Simulation summary

gas-phase ion-pair formation e⁻ + ZrCl4(SMe2) → ZrCl4⁻ + Me2S⁺ + e⁻
functional: PBE0-D3(BJ)//ωB97X-D3(BJ)
remark: not checked against measurements
thermochemical threshold at 0 K: 7.65 eV

electron-induced heterolytic cleavage TaClBr2 → TaClBr⁺ + Br⁻ in the gas phase
functional: r²SCAN-D4//ωB97X-D3(BJ)
remark: not checked against measurements; a ground state's spin is unsure
thermochemical threshold at 0 K: 8.45 eV

the gas-phase dissociative electron attachment e⁻ + SiF2BrI → SiFBrI + F⁻
functional: B2GP-PLYP-D3(BJ)//ωB97X-D3(BJ)
remark: not checked against measurements
thermochemical threshold at 0 K: 3.10 eV

gas-phase dissociative electron attachment e⁻ + GaH2(NEt2) → GaH2 + NEt2⁻
functional: PBE0-D3(BJ)//ωB97X-D3(BJ)
remark: not checked against measurements
thermochemical threshold at 0 K: 2.66 eV

gas-phase EI fragmentation C4F10 + e⁻ → [C2F5]⁺ + C2F5 + 2e⁻, parent molecule: decafluorobutane
functional: PBE0-D3(BJ)//ωB97X-D3(BJ)
thermochemical threshold at 0 K: 12.72 eV

gas-phase dissociative ionization e⁻ + BF3(NCMe) → BF3 + MeCN⁺ + 2 e⁻, NCMe: acetonitrile
functional: PBE0-D3(BJ)//ωB97X-D3(BJ)
remark: not checked against measurements
thermochemical threshold at 0 K: 12.12 eV

electron-induced heterolytic cleavage PtOBr → PtO⁺ + Br⁻ in the gas phase
functional: CCSD(T)//ωB97X-D3(BJ)
remark: not checked against measurements; some of this molecule's thresholds have a large triples correction; a ground state's spin is unsure
thermochemical threshold at 0 K: 9.46 eV

EI fragmentation RuBr2(CO)2 + e⁻ → [CO]⁺ + RuBr2(CO) + 2e⁻ (gas phase)
functional: r²SCAN-D4//ωB97X-D3(BJ)
remark: not checked against measurements
thermochemical threshold at 0 K: 15.80 eV

gas-phase dissociative ionization e⁻ + SbCl2(NMe2) → SbCl(NMe2)⁺ + Cl + 2 e⁻
functional: ωB97M-V//ωB97X-D3(BJ)
remark: not checked against measurements
thermochemical threshold at 0 K: 10.36 eV

I atom elimination from GeClI3 upon gas-phase electron capture to leave the GeClI2⁻ anion
functional: CCSD(T)//ωB97X-D3(BJ)
remark: not checked against measurements
thermochemical threshold at 0 K: -1.45 eV

the gas-phase dissociative electron attachment e⁻ + SnH2(NMe2) → SnH(NMe2) + H⁻
functional: PBE0-D3(BJ)//ωB97X-D3(BJ)
remark: not checked against measurements
thermochemical threshold at 0 K: 0.91 eV

gas-phase dissociative electron attachment e⁻ + HfCl3(SMe) → HfCl3⁻ + SMe
functional: PBE0-D3(BJ)//ωB97X-D3(BJ)
remark: not checked against measurements
thermochemical threshold at 0 K: 2.62 eV

dissociative electron attachment to gas-phase InF3(py) yielding F⁻ and InF2(py), py: pyridine
functional: ωB97M-V//ωB97X-D3(BJ)
remark: not checked against measurements
thermochemical threshold at 0 K: 1.49 eV

dissociative electron attachment to gas-phase Ge(NH2) giving Ge⁻ + NH2
functional: PBE0-D3(BJ)//ωB97X-D3(BJ)
remark: not checked against measurements
thermochemical threshold at 0 K: 2.29 eV

gas-phase dissociative electron attachment e⁻ + Ti(NMe2) → Ti⁻ + NMe2
functional: B2GP-PLYP-D3(BJ)//ωB97X-D3(BJ)
remark: not checked against measurements; a ground state's spin is unsure
thermochemical threshold at 0 K: 2.86 eV

gas-phase dissociative ionization e⁻ + HfCp2(NH2)2 → HfCp(NH2)2⁺ + Cp + 2 e⁻
functional: ωB97M-V//ωB97X-D3(BJ)
remark: not checked against measurements
thermochemical threshold at 0 K: 9.51 eV

gas-phase dissociative electron attachment e⁻ + SbH2Et → SbHEt + H⁻
functional: PBE0-D3(BJ)//ωB97X-D3(BJ)
remark: not checked against measurements
thermochemical threshold at 0 K: 2.14 eV

gas-phase dissociative ionization e⁻ + WCl5(NEtMe) → WCl5 + NEtMe⁺ (rearranged) + 2 e⁻
functional: B2GP-PLYP-D3(BJ)//ωB97X-D3(BJ)
remark: not checked against measurements
thermochemical threshold at 0 K: 7.74 eV

gas-phase reaction e + RuH → H⁺ + Ru + 2e
functional: ωB97M-V//ωB97X-D3(BJ)
remark: not checked against measurements; an atom's spin-orbit lowering may be too small
thermochemical threshold at 0 K: 16.19 eV

the gas-phase dissociative electron attachment e⁻ + Mo(O)HCl → MoHCl + O⁻
functional: B2GP-PLYP-D3(BJ)//ωB97X-D3(BJ)
remark: not checked against measurements
thermochemical threshold at 0 K: 5.50 eV

gas-phase dissociative ionization e⁻ + InH2(OSiMe3) → InH2 + OSiMe3⁺ (rearranged) + 2 e⁻
functional: r²SCAN-D4//ωB97X-D3(BJ)
remark: not checked against measurements
thermochemical threshold at 0 K: 10.05 eV

EI fragmentation Pd(PF3)2 + e⁻ → [PF3]⁺ + Pd(PF3) + 2e⁻ (gas phase)
functional: PBE0-D3(BJ)//ωB97X-D3(BJ)
remark: not checked against measurements
thermochemical threshold at 0 K: 12.52 eV

the gas-phase dissociative electron attachment e⁻ + NHF2 → NF2⁻ + H
functional: ωB97M-V//ωB97X-D3(BJ)
remark: not checked against measurements
thermochemical threshold at 0 K: 2.00 eV

gas-phase dissociative ionization e⁻ + ZrCl4(py) → ZrCl3(py)⁺ + Cl + 2 e⁻, py: pyridine
functional: r²SCAN-D4//ωB97X-D3(BJ)
remark: not checked against measurements
thermochemical threshold at 0 K: 10.34 eV

gas-phase dissociative ionization e⁻ + PMe2 → PMe⁺ + CH3 + 2 e⁻
functional: CCSD(T)//ωB97X-D3(BJ)
remark: not checked against measurements
thermochemical threshold at 0 K: 11.72 eV

gas-phase dissociative electron attachment e⁻ + SiMe2F(NHSiMe3) → SiMe2F⁻ + NHSiMe3
functional: PBE0-D3(BJ)//ωB97X-D3(BJ)
remark: not checked against measurements
thermochemical threshold at 0 K: 3.94 eV

gas-phase ion-pair formation e⁻ + Zr(CH2SiMe3)Cl3 → ZrCl3⁻ + CH2SiMe3⁺ (rearranged) + e⁻
functional: ωB97M-V//ωB97X-D3(BJ)
remark: not checked against measurements; a ground state's spin is unsure
thermochemical threshold at 0 K: 8.09 eV

Cl atom elimination from InClI upon gas-phase electron capture to leave the InI⁻ anion
functional: PBE0-D3(BJ)//ωB97X-D3(BJ)
remark: not checked against measurements
thermochemical threshold at 0 K: 1.36 eV

gas-phase dissociative ionization e⁻ + SeHPh → SePh + H⁺ + 2 e⁻
functional: r²SCAN-D4//ωB97X-D3(BJ)
remark: not checked against measurements
thermochemical threshold at 0 K: 16.59 eV

the gas-phase ion-pair formation e⁻ + MoOCl(OtBu) → MoCl(OtBu)⁺ + O⁻ + e⁻
functional: ωB97M-V//ωB97X-D3(BJ)
remark: not checked against measurements
thermochemical threshold at 0 K: 12.32 eV

gas-phase dissociative electron attachment e⁻ + MoCpMe2 → MoCpMe⁻ + CH3
functional: PBE0-D3(BJ)//ωB97X-D3(BJ)
remark: not checked against measurements; a ground state's spin is unsure
thermochemical threshold at 0 K: 1.96 eV

the gas-phase dissociative electron attachment e⁻ + InH3(AsH3) → InH2(AsH3)⁻ + H
functional: ωB97M-V//ωB97X-D3(BJ)
remark: not checked against measurements
thermochemical threshold at 0 K: 1.79 eV